β-trisilicon tetranitride, Fe in an interstitial position, orientation-averaged, defect charge +2, spin moment 4 μ_B, concentration 1·10²⁰ cm⁻³, neglecting scattering by free electrons and holes by r²SCAN + T-matrix and Boltzmann transport (remark: this method missed its lab check on dopants that give free carriers; the defect's scattering is probably a little low; leaves out scattering by the defect's spin or reorientation; this method makes the pure crystal's conductivity far too high; rough, as an atom is too loosely held to be harmonic) → added thermal resistivity at 300 K 2.6 m K/kW